Compound	Symmetry	System	Functional	Remark	Result
LiNi2AlO4	P4/nmm	-	r2SCAN meta-GGA	-	net spin moment 0.0 μ_B/atom
Pb<sub>2</sub>NbSnO<sub>6</sub>	P4/mmm, tetragonal	-	MACE-MPA-0 (machine-learned potential)	without LO-TO splitting	highest phonon wavenumber at q = 0 (without LO–TO splitting) 586 cm^-1
ordered AgGa<sub>0.5</sub>Al<sub>0.5</sub>S<sub>2</sub>	Aem2, orthorhombic	-	optB88-vdW	-	calculated band-gap energy 0.5 eV
MnVP<sub>2</sub>	P-3m1, trigonal	-	AM05	-	net spin moment 0.3 μ_B/atom
TmYAg2	Fm-3m	+1.5% biaxial strain in the (111) plane, other dimensions held	DFT (PBE)	-	average DOS within approximately ±0.2 eV of the Fermi level 2.395 states/eV per atom; Fermi-surface average of v<sub>F</sub> 1.570 10⁵ m/s; spin polarisation of the electronic states near the Fermi level -72.42 %; maximum local spin moment 1.324 μ_B; strain-induced change in total energy 4.495 meV/atom; avg. in-plane stress (+ = tension) 1.968 GPa
GaB<sub>2</sub>P<sub>3</sub>	Cmc2<sub>1</sub>, orthorhombic	biaxially strained by +2.4% in the (100) plane	DFT (PBE)	-	mean atomic volume 15 A^3/atom
MoAsI	R3m, rhombohedral	uniaxial [1-100] strain of +2%, laterally clamped	r2SCAN+rVV10	-	calculated band-gap energy 0.0 eV
YLaAl<sub>2</sub>O<sub>6</sub>	P-3m1, trigonal	-	MACE-MPA-0+D3(BJ) (machine-learned potential)	-	B<sub>0</sub> 154 GPa